According to r2SCAN with spin-orbit coupling, Rb3HfSbS2 (space group Cm) has a r2SCAN Rashba coefficient αR at the valence band maximum of 1.24 eV Å and a valley splitting Δv of the valence band edge at the r²SCAN level of 0.000 meV. At the r2SCAN with spin-orbit coupling level, NaPb3SbS5 (space group P1) shows a r2SCAN Rashba coefficient αR at the valence band maximum of 0.66 eV Å and a valley splitting Δv of the valence band edge at the r²SCAN level of 0.000 meV.